Simulation summary

Mo2Ti [I4/mmm, tetragonal] by PET-OMat-S (machine-learned potential) → formation energy per atom -0.15 eV atom⁻¹
AlTa6SiC4 [P-6m2, hexagonal] by DFT-LDA (remark: doubtful: it includes the strain energy of another functional's geometry) → formation energy per atom -0.63 eV atom⁻¹
ordered Zr0.25Ti0.75Si0.5Ge0.5 [Pmm2, orthorhombic] by WC → formation energy per atom -0.56 eV atom⁻¹
ordered CoGe0.5Si0.5 [Pmn21, orthorhombic] by DFT (PBEsol) → formation energy per atom -0.43 eV atom⁻¹
Fe3SSe2 [P63/mmc] by DFT (PBE) (remark: doubtful) → formation energy per atom -0.07 eV atom⁻¹
SnSi2 [I41/amd, tetragonal] by DFT-LDA → formation energy per atom 0.21 eV atom⁻¹
SnFe3 [Fm-3m, cubic] by DFT (PBE) → formation energy per atom 0.08 eV atom⁻¹
Pt2VSi3 [Pmc21, orthorhombic] by PET-OMAD-S (machine-learned potential) → formation energy per atom -0.68 eV atom⁻¹
HfSiO4 [F-43m, cubic] by LAK (remark: doubtful: it includes the strain energy of another functional's geometry) → formation energy per atom -3.34 eV atom⁻¹ [experiment: HfSiO4 (hafnon (zircon structure), I41/amd): formation enthalpy = -2050.6 kJ/mol (298 K, drop solution calorimetry)]
MoCaPb2O6 [Fm-3m, cubic] by DFT-LDA → formation energy per atom -2.22 eV atom⁻¹
Sn2K2Se5 [C2/c, monoclinic] by DFT-LDA → formation energy per atom -0.72 eV atom⁻¹
ZnPtLa2 [P4/mmm, tetragonal] by DFT (PBE) → formation energy per atom -0.69 eV atom⁻¹